PBEsol gives orthorhombic LaCu4Ga (space group #65) an incompressibility of 111 GPa.

PBEsol gives orthorhombic Ca2MgBiAs (space group #36) an incompressibility of 41 GPa.

PET-OMAD-S (machine-learned potential) predicts that monoclinic Mg2HfTiN4 (space group #10) has an incompressibility of 198 GPa.

PBEsol predicts that tetragonal Rh3CuIn4 (space group #123) has an incompressibility of 152 GPa.

PBEsol gives cubic CaLaAgCu (space group #216) an incompressibility of 53 GPa.

HSE06 gives trigonal Ga2Al2P3Sb (space group #156) an incompressibility of 78 GPa.

HSE06 gives VIr7 (space group Fm-3m) an incompressibility of 383 GPa.

PET-MAD-S 1.6 (machine-learned potential) predicts that monoclinic AlVO4 (space group #12) has an incompressibility of 162 GPa.

PBEsol predicts that tetragonal AuBiOTe (space group #129) has an incompressibility of 81 GPa.

PET-OMAD-S (machine-learned potential) gives rhombohedral ScTaP2 (space group #166) an incompressibility of 140 GPa.

MACE-MPA-0 (machine-learned potential) gives orthorhombic HfZr2TiN4 (space group #65) an incompressibility of 259 GPa.

N12 predicts that tetragonal LiCd2InTe4 (space group #121) has an incompressibility of 31 GPa.